DFT (r2SCAN) predicts that Pt2WMo5 (space group C2/m) has an average distance between Mo and its 12 nearest neighbours of 2.824 Å and an average distance between W and its 12 nearest neighbours of 2.820 Å. DFT (r2SCAN) gives Al3Cu6MoTa2 (space group Cmmm) an average distance between Mo and its 12 nearest neighbours of 2.748 Å.